Computed values

p(2×2)-O/Ir(111) (0.25 ML, fcc hollow), surface Ir atom (bonded to 9 Ir, and to C of the adsorbate; 1.2 Å below the adsorbate-free surface's top heavy atom) beside intact adsorbed (1,5-cyclooctadiene)(ethylcyclopentadienyl)iridium, θ = 0.98 nm⁻² by PBEsol ΔSCF on r²SCAN+rVV10 geometries (remark: its lab check passed, but had no case like this) => core-level Ir 4f7/2 binding energy (from the Fermi level, calibrated to one measured line) 60.53 eV, core-level Ir 4f7/2 binding-energy shift (relative to the substrate's own line) -0.28 eV